{"formula": "Ti-substitutional S in freestanding ML TiS3", "xc": "HSE06", "remark": "such values missed their lab check", "(+/0) CTL above the VBM [eV]": -0.05, "(+/0) CTL below the CBM [eV]": 1.14, "vacuum-referenced (+1/0) charge transition level [eV]": -5.82}
{"formula": "bare TiN (100) substrate", "case": "S atom (bonded to H and C, and to Ti of the surface) of intact adsorbed MeSH, coverage 0.86 per nm²", "xc": "r2SCAN ΔSCF on r2SCAN+rVV10 geometries", "remark": "not checked against measurements", "core-level S 2p3/2 binding-energy shift (relative to S bonded to H and C in gaseous MeSH, after adding the adsorbate-free surface's work function) [eV]": -2.36, "initial-state part of the S 2p3/2 shift (relative to S bonded to H and C in gaseous MeSH, after adding the adsorbate-free surface's work function) [eV]": 0.97, "final-state (screening) part of the S 2p3/2 shift (relative to S bonded to H and C in gaseous MeSH, after adding the adsorbate-free surface's work function) [eV]": -3.33}
{"formula": "gas-phase dissociative electron attachment e⁻ + SiMeI2 → SiMeI + I⁻", "xc": "CCSD(T)//ωB97X-D3(BJ)", "remark": "not checked against measurements", "thermochemical onset at 0 K [eV]": -1.10}
{"formula": "gas-phase dissociative electron attachment e⁻ + AlHPh → AlPh + H⁻", "xc": "r2SCAN-D4//ωB97X-D3(BJ)", "remark": "not checked against measurements", "thermochemical onset at 0 K [eV]": 1.54}
{"formula": "Si vacancy with added 3 H near the interface of HfO2/SiO2 on Si0.75Ge0.25(001) strained to Si", "case": "3.1 Å into the Si0.75Ge0.25 from interface 1, the upper (001) face of Si0.75Ge0.25 against SiO2", "xc": "HSE06", "remark": "one site in one model; shallow levels aren't counted", "most stable defect charge state with the Fermi energy at the valence-band maximum of Si0.75Ge0.25 [e]": 1, "stable defect charge state at E_F = E_C of Si0.75Ge0.25 [e]": -1}
{"formula": "an isolated pair of neutral Si and As atoms", "case": "lowest electronic state found, spin-unrestricted", "xc": "scalar-relativistic r2SCAN", "number of unpaired electrons (n_α − n_β) at r = 0.2 Å": 3, "number of unpaired electrons (n_α − n_β) at r = 0.25 Å": 3, "number of unpaired electrons (n_α − n_β) at r = 0.3 Å": 3, "number of unpaired electrons (n_α − n_β) at r = 0.35 Å": 3, "number of unpaired electrons (n_α − n_β) at r = 0.4 Å": 1, "number of unpaired electrons (n_α − n_β) at r = 0.45 Å": 1}
{"formula": "gaseous Rh(PMe3)⁻", "case": "singlet, anion of: (trimethylphosphine)rhodium", "xc": "PBE0-D3(BJ)//ωB97X-D3(BJ)", "remark": "more diffuse functions might bind the anion more; the ion is at best metastable", "electronic energy of the triplet state with respect to the singlet state [eV]": 0.20}
{"formula": "the gas-phase dissociative ionization e⁻ + Sb(CF3)3 → Sb(CF3)2⁺ (rearranged) + CF3 + 2 e⁻", "xc": "B2GP-PLYP-D3(BJ)//ωB97X-D3(BJ)", "remark": "not checked against measurements", "thermochemical onset at 0 K [eV]": 10.80}
{"formula": "the reaction HCN* → CH* + N* on W(110)", "xc": "harmonic transition-state theory on optB88-vdW//rev-vdW-DF2", "remark": "the same calculation in rev-vdW-DF2 missed its lab check on barriers", "log10 of the forward rate coefficient in s⁻¹ at 200 °C": 3.9, "log10 of the forward rate coefficient in s⁻¹ at 300 °C": 5.5, "log10 of the forward rate coefficient in s⁻¹ at 400 °C": 6.7, "log10 of the reverse rate constant in s⁻¹ at 300 °C, per site at unit coverages": -2.6, "base-10 logarithm of the reactive sticking coefficient at 300 °C": 0.0}
{"formula": "oxygen interstitial (O_i) in amorphous In-Ga oxide with In:Ga = 1:5", "case": "at a site where it rests at charge 0 as a peroxide ion, with O bonded to Ga at 1.96 Å, Ga at 1.98 Å, and O bonded to In at 2.06 Å, In at 2.26 Å", "xc": "DD-PBE0", "remark": "a learned potential made the glass; not checked against measurements, and a related check on crystals missed; a single hole may be bound too weakly; one site in one model", "(0/−) CTL below the CBM [eV]": 1.47, "(−/2−) CTL below the CBM [eV]": 2.37, "(0/−) CTL above the VBM [eV]": 2.75, "(−/2−) CTL above the VBM [eV]": 1.86}
{"formula": "gas-phase ion-pair formation e⁻ + Al(OiPr) → Al⁺ + OiPr⁻ + e⁻", "xc": "PBE0-D3(BJ)//ωB97X-D3(BJ)", "remark": "not checked against measurements", "thermochemical onset at 0 K [eV]": 9.33}
{"formula": "gas-phase ion-pair formation e⁻ + SiMe3(OtBu) → SiMe3⁺ + OtBu⁻ + e⁻", "xc": "r2SCAN-D4//ωB97X-D3(BJ)", "remark": "not checked against measurements", "thermochemical onset at 0 K [eV]": 9.32}
{"formula": "free-standing HfO2 slab (parent phase: antipolar orthorhombic Pbca, orientation: (100), cation layers: 6)", "case": "indexed on a 10.0 × 5.2 × 5.0 Å cell, with 1 HF taken up on each face per 26 Å² cell", "xc": "LDA on r2SCAN+rVV10 geometries", "remark": "not checked against measurements; sensitive to the arrangement of H", "unsigned vacuum potential jump ΔV_vac between opposite faces [eV]": 0.00}
{"formula": "the gas-phase reaction Hf(MeCp)(OMe)3 → Hf(MeCp)(OMe)2 + OMe", "xc": "a collision-limit estimate on ωB97M(2)//PBE0-D3(BJ)", "remark": "not checked against measurements", "log10 k_∞ (s⁻¹), upper bound, 200 °C": -32.1, "log10 k_∞ (s⁻¹), upper bound, 300 °C": -23.1, "log10 k_∞ (s⁻¹), upper bound, 400 °C": -16.8}
{"formula": "gaseous Ru(CO)3(py)", "case": "name: tricarbonyl(pyridine)ruthenium", "xc": "binary-encounter-Bethe (BEB) theory on Hartree-Fock orbitals with an ωB97M-V threshold", "remark": "not checked against measurements; Hartree-Fock's electronic state may differ from DFT's", "total electron impact ionisation cross-section at 8 eV [Å²]": 0.167, "total electron impact ionisation cross-section at 10 eV [Å²]": 0.873, "total electron impact ionisation cross-section at 12 eV [Å²]": 2.07, "total electron impact ionisation cross-section at 15 eV [Å²]": 4.08, "total electron impact ionisation cross-section at 20 eV [Å²]": 8.23, "total electron impact ionisation cross-section at 30 eV [Å²]": 15.8}
{"formula": "Ga,Nb-codoped polar orthorhombic ZrO2 (Pca2₁) with 3.12% Ga and 3.12% Nb on the cation sites", "case": "stress-free, one quasi-random Zr30GaNbO64 cell, uniform polarization reversal through the tetragonal structure", "xc": "r2SCAN+rVV10", "remark": "this method missed its lab check; real films switch at far lower fields", "forward intrinsic coercive field (maximum-slope estimate from the switching path) [MV/cm]": 7.3, "E_c,int from the path's maximum slope, backward direction [MV/cm]": 8.0}
{"formula": "non-crystalline In-Zn oxide of metal composition In:Zn = 5:1", "case": "O atom (bonded to 3 In; 2.92 Å from the defect) (the higher in shift of 2 such) at interstitial H (charge -1; as H on metal; nearest metals In at 1.8 Å, In at 2.6 Å, In at 2.7 Å, In at 3.0 Å and In at 3.1 Å)", "xc": "r²SCAN", "remark": "not checked against measurements; a learned potential made the glass; usually not the lowest form at this charge; without the cell's charged background, about 0.2 eV higher per unit of positive charge; with the core hole its sign may differ", "initial-state ΔBE(O 1s) vs. the O mean in the defect-free film [eV]": -0.03, "initial-state oxygen 1s core-electron binding energy minus that of the same atom without the defect [eV]": -0.06}
{"formula": "Lu-substituted Ga0.75Sc0.25N in the zinc blende structure, with a Lu cation site fraction of 8.33%", "case": "stress-free, one quasi-random Ga32Sc12Lu4N48 cell", "xc": "HSE06 on r2SCAN+rVV10 geometries", "remark": "not checked against measurements", "E_VBM − E_VBM(wurtzite), aligned at the anions [eV]": -0.18, "LUMO level relative to the wurtzite phase's LUMO, aligned at the anions [eV]": -0.21}
{"formula": "amorphous InGaZnO4 (cooled at 270 K/ps)", "case": "O atom (bonded to 2 Ga and 1 Zn; 3.44 Å from the defect) at interstitial H (charge +1; as a hydroxyl; nearest metals Ga at 2.3 Å, Ga at 2.5 Å, In at 3.2 Å, Ga at 3.4 Å and In at 3.5 Å)", "xc": "r²SCAN", "remark": "such values missed their lab check; a learned potential made the glass; includes a lasting rearrangement of the glass", "nuclear quadrupole coupling constant C_Q of ¹⁷O [MHz]": -4.27, "electric field gradient asymmetry parameter": 0.60}
{"formula": "Si0.5Ge0.5(100)-(2×1) with one H on each dimer atom, after exchanging 1.6 H per nm² for F", "case": "1.23 nm² cell", "xc": "r2SCAN+rVV10", "remark": "from a provisional projection; one random arrangement of the alloy", "average ICOHP of intact back bonds to Ge and Si before modification, for surface Si that bonds to 1 added F [eV]": -5.32, "ICOHP_avg of unbroken back bonds to Ge and Si (modified surface, surface Si bonded to 1 added F) [eV]": -5.46}
{"formula": "dissociative ionization of gaseous CrO2Cl2 into CrOCl2 + O⁺ + 2 e⁻ by electron impact", "xc": "ωB97M-V//ωB97X-D3(BJ)", "remark": "not checked against measurements; unsure, as CCSD(T) disagrees; the double hybrid and the other functionals disagree", "thermochemical onset at 0 K [eV]": 17.15}
{"formula": "gaseous ZrF(OH)", "case": "name: fluoro(hydroxo)zirconium", "xc": "CCSD(T)//ωB97X-D3(BJ)", "remark": "not checked against measurements", "VDE (anion) [eV]": 0.99}
{"formula": "non-crystalline In–Ga–Zn oxide with [In]:[Ga]:[Zn] = 2:1:1", "case": "O atom (bonded to 2 In, 1 Ga and 1 Zn at 1.90 to 2.40 Å), defect-free, quenched sample 7", "xc": "LAK on r2SCAN geometries", "remark": "such values missed their lab check; a learned potential made the glass", "nuclear quadrupole coupling constant C_Q of ¹⁷O [MHz]": 2.74}
{"formula": "gas-phase ion-pair formation e⁻ + ZnHEt → ZnEt⁺ + H⁻ + e⁻", "xc": "ωB97M-V//ωB97X-D3(BJ)", "remark": "not checked against measurements", "thermochemical onset at 0 K [eV]": 9.56}